According to r²SCAN with HSE06 band edges, the interface between TiSi and a-ZrO2 (remark: a learned potential made the glass; doubtful) has a barrier height ΦBp of 4.02 eV.
At the r²SCAN with hybrid band edges level, amorphous Al0.5Ga0.5O1.09N0.27 on GaN (remark: a learned potential made the glass) shows a ΔEv (barrier for holes) of 0.495 eV.
At the r²SCAN with HSE06 band edges level, the interface between Ni3Mo and a-ZrO2 (remark: a learned potential made the glass; doubtful) shows a barrier height ΦBp of 3.53 eV.
According to r²SCAN with HSE06 band edges, the interface between Lu3Re and a-HfO2 (remark: a learned potential made the glass; doubtful) has a barrier height ΦBp of 4.59 eV.
According to r²SCAN with HSE06 band edges, the interface between Pt and a-ZrO2 (remark: a learned potential made the glass; doubtful) has a barrier height ΦBp of 2.82 eV.
At the r²SCAN with HSE06 band edges level, the interface between W3Rh and a-Al2O3 (remark: a learned potential made the glass; doubtful) shows a barrier height ΦBp of 4.12 eV.
At the r²SCAN with HSE06 band edges level, the interface between Mn3Ba and a-Al2O3 (remark: a learned potential made the glass; doubtful) shows a barrier height ΦBp of 5.06 eV.
According to r²SCAN with HSE06 band edges, the interface between CrIr and a-Al2O3 (remark: a learned potential made the glass; doubtful) has a barrier height ΦBp of 3.88 eV.
According to r²SCAN+rVV10 with HSE06 band edges, P-3m1 Ta2C(01-11) on I4/mmm Bi2O2Te(103) (remark: this method failed a lab check: a barrier's change between two metals on one substrate) has a barrier height ΦBp of 0.676 eV.
According to r²SCAN with HSE06 band edges, BeY on amorphous Al2O3 (remark: a learned potential made the glass; doubtful) has a barrier height ΦBp of 4.94 eV.
At the r²SCAN+rVV10 with HSE06 band edges level, ML PbI2 in contact with Ag(110) (remark: this method failed a lab check: a barrier's change between two contacts, against spectra) shows a barrier height ΦBp of 2.81 eV.
At the r²SCAN with HSE06 band edges level, the interface between Rh3Cr and a-ZrO2 (remark: a learned potential made the glass; doubtful) shows a barrier height ΦBp of 3.37 eV.
At the r²SCAN with HSE06 band edges level, the interface between Ir3Au and a-HfO2 (remark: a learned potential made the glass; doubtful) shows a barrier height ΦBp of 3.18 eV.
At the r²SCAN with HSE06 band edges level, the interface between Ba3Ti and a-HfO2 (remark: a learned potential made the glass; doubtful) shows a barrier height ΦBp of 4.61 eV.
According to r²SCAN with HSE06 band edges, the interface between HfIr and a-SiO2 (remark: a learned potential made the glass; doubtful) has a barrier height ΦBp of 5.22 eV.
According to r²SCAN with HSE06 band edges, HfMn on amorphous HfO2 (remark: a learned potential made the glass; doubtful) has a barrier height ΦBp of 4.28 eV.